Computed values

Within r2SCAN, Yb4Ta6C9 in P2/m is found to have a crystallographic density Dx of 12.68 g/cm^3, an E_compound − E_competing phases of 75 meV/atom, a cohesive energy of 7.06 eV per atom and a total DOS at the Fermi energy of 0.64 per eV per atom. Within r2SCAN, the (20-1) surface plane of monoclinic Pr2TbTaN4 in C2/c, monoclinic is found to have a r2SCAN energy change on adsorption of NH3 without dissociation of -0.72 eV. tetragonal VCo2 in P4_2/mnm, tetragonal was studied in r2SCAN, where its formation energy of the most stable exchange antisite pair equals 0.14 eV. Within r2SCAN, a dilute Cu solute in Sc2Zr3C5 in R-3m is found to have a ΔH_sol(Cu) of 0.97 eV, a solution energy of Cu referenced to its chemical potential at saturation of 1.00 eV, a volume change per Cu solute atom of 10.2 Å^3 and a solution enthalpy difference (at saturation minus from the element) of 0.02 eV. The (11-1) surface plane of monoclinic Ti3Al7 in C2/m, monoclinic was studied in PBEsol, where its E_surf equals 1.43 J m⁻². monoclinic PrClF2 in P2_1/m, monoclinic was studied in HSE06 (remark: 4f levels left out), where its computed Eg (direct) equals 6.81 eV. monoclinic NaNd2FeO6 in P2_1, monoclinic was studied in r2SCAN+U, where its bulk elastic modulus equals 122 GPa. Within r2SCAN+rVV10, the (10-10) surface plane of hexagonal TlVCl3 in P6_3/mmc, hexagonal is found to have an ionisation energy of 4.64 eV.